crystal & space group & functional & remark & logarithmic volume derivative of the magnetic moment & incompressibility K [GPa] \\
\hline
SrTiRuO6 & P2, No. 3 & DFT-r2SCAN & - & 0.15 & 88.8 \\
TmMn6Ge6 & P6/mmm, No. 191 & DFT-r2SCAN & 4f moments left out & 1.00 & 135 \\
Ti2Ga5 & P4/mbm & DFT-r2SCAN & - & 2.52 & 103 \\
EuGa2 & Imma & DFT-r2SCAN & - & -0.04 & 55.2 \\